Computed values

With r2SCAN+rVV10, we obtain for CoSbSe3 (Pnma, No. 62) (spin polarization neglected) a formation energy from the elements of -0.30 eV per atom.
Calculations on Sr4Ni2O7 (Cmce, No. 64) with r2SCAN+U yield a formation energy from the elements of -2.32 eV per atom.